First-principles data

Compound & Space group & Case & Theory & Cell volume per atom [Å3/atom] \\
\hline
Al3AsSb2 & I-4m2 & - & GGA-PBEsol & 27 \\
GeSiC2 & P-6m2 & +1% uniaxial deformation along [0001] & PBE+D3(BJ) & 15 \\